Calculated properties

Q: What does DFT (PBEsol) give for InGaTeSe (Ima2) (+1% uniaxial strain along [100])?
A: The cell volume per atom is 26.7 Å^3/atom.

Q: What does DFT (PBEsol) give for monoclinic ordered Ta0.25Nb0.75P (Cc, no. 9) (Cc order with 50% unlike pairs)?
A: The density ρ is 7.792 g/cm^3, the mean nearest-neighbour distance is 2.517 Å, the lattice constant a is 9.373 Å, the b-axis length is 9.374 Å, the cell length c is 6.127 Å and the ∠(a, c) of the conventional cell is 112.5 degrees.

Q: What does DFT (r2SCAN) give for orthorhombic ordered Mg0.375Cd0.375Zn0.25O (Pmm2, no. 25) (-3% biaxial strain in the (001) plane)?
A: The d_max from Mg to its first coordination shell is 2.214 Å and the out-of-plane strain ε⊥ for the (001) orientation is 2.692 %.

Task: estimate the DFT (r2SCAN) result for monoclinic TiVO4 (P21/c, no. 14) (-1.5% biaxial strain in the (001) plane).
Answer: lattice constant a 5.335 Å, b-axis length 4.466 Å, cell length c 5.455 Å, density ρ 4.529 g/cm^3, mean nearest-neighbour distance 1.901 Å and distance from oxygen to the closest atom in its first coordination shell 1.875 Å

Task: estimate the PET-OMAD-S (machine-learned potential) result for monoclinic NbWMo2 (Pm, no. 6) (+2% biaxial strain in the (001) plane, other dimensions held).
Answer: ΔE vs. the undeformed cell 20.35 meV/atom and average in-plane normal stress (+ tensile, − compressive) 9.832 GPa

Task: estimate the HSE06@PBE result for hexagonal GeO2 (+2.4% biaxial strain in the (0001) plane).
Answer: calculated band-gap energy 4.95 eV
Experimentally, unstrained GeO2 (hexagonal, quartz type, P3121) has a band gap of 6.6 eV.

Q: What does SevenNet-0 (machine-learned potential) give for BaMnPAs (I4/mmm)?
A: The softest optical mode frequency at q = 0 (negative if unstable) is -168.9 1/cm.

Q: What does rSCAN give for rhombohedral ordered SnS0.5Se0.5 (R-3m, no. 166)?
A: The cell volume per atom is 25.7 Å^3/atom.

Task: estimate the DFT (r2SCAN) result for trigonal SrInAl2As (P3m1, no. 156).
Answer: density ρ 4.272 g/cm^3, mean nearest-neighbour distance 2.790 Å, lattice constant a 4.401 Å, cell length c 7.680 Å and In-site bond length averaged over the 4 nearest neighbours 2.686 Å

Q: What does DFT (LDA) give for rhombohedral GeBi2Se2Te2 (R3m, no. 160)?
A: The cell volume per atom is 28.3 Å^3/atom.

Q: What does DFT (r2SCAN) give for SnTe2O6 (Pa-3)?
A: The density ρ is 5.072 g/cm^3, the mean nearest-neighbour distance is 1.893 Å, the lattice constant a is 8.506 Å and the Te-site bond length averaged over the 3 nearest neighbours is 1.873 Å.

Task: estimate the DFT (PBE) result for Sn2Ge3 (R-3m) (-1.6% biaxial strain in the (0001) plane).
Answer: out-of-plane strain ε⊥ for the (0001) orientation 0.742 %

Task: estimate the MEAM (force field) result for monoclinic MnFeCo2Ni4 (C2/m, no. 12) (-2.4% uniaxial strain along [001]).
Answer: cell volume per atom 11.2 Å^3/atom

Q: What does DFT (PBE) give for Ga4PAs3 (Pmm2)?
A: The cell volume per atom is 23.0 Å^3/atom.

Q: What does DFT (PBE) give for tetragonal SrPbTi2O6 (I4mm, no. 107)?
A: The K0 is 73 GPa.

Q: What does DFT (PBE) give for rhombohedral ordered InP0.5As0.5 (R3m, no. 160) (-2.4% biaxial strain in the (11-20) plane)?
A: The out-of-plane strain ε⊥ for the (11-20) orientation is 1.760 %.

Task: estimate the GFN1-xTB (tight binding) result for SnGeSi4N8 (R3m) (remark: without LO-TO splitting).
Answer: highest optical phonon frequency at Γ 747 1/cm

Task: estimate the rev-vdW-DF2 result for Ba2NbSnO6 (P4/mmm) (at 12 GPa).
Answer: cell volume per atom 13.7 Å^3/atom

Task: estimate the DFT (PBEsol) result for monoclinic YScSi2O7 (C2, no. 5) (+1% uniaxial strain along [100]).
Answer: ΔE vs. the undeformed cell 0.788 meV/atom and σ (uniaxial, tension positive) 2.218 GPa

Task: estimate the DFT (PBEsol) result for monoclinic ordered Hf0.5Zr0.5NbO4 (Pm, no. 6).
Answer: Nb-site bond length averaged over the 5 nearest neighbours 2.077 Å

Task: estimate the DFT (PBEsol) result for a sheet of TiGePTe2 (+1% biaxial strain in its plane).
Answer: softest optical mode frequency at q = 0 (negative if unstable) 48.45 1/cm

Q: What does DFT (PBE) give for monoclinic W2MoGeSi5 (Cm, no. 8)?
A: The distance from germanium to the closest atom in its first coordination shell is 2.623 Å and the d_max from Ge to its first coordination shell is 2.691 Å.

Task: estimate the PET-OMat-S (machine-learned potential) result for MoB4 (Immm).
Answer: softest optical mode frequency at q = 0 (negative if unstable) 391.7 1/cm

Task: estimate the DFT (PBEsol) result for TiNbN2 (P4/mmm) (+1.6% biaxial strain in the (110) plane).
Answer: cell volume per atom 10.2 Å^3/atom